| crystal | case | functional | calculated band gap [eV] |
|---|---|---|---|
| MgB2 | (10-11) film, about 11 Å thick, with Al for the outermost Mg | hybrid DFT (HSE06) | 0.00 |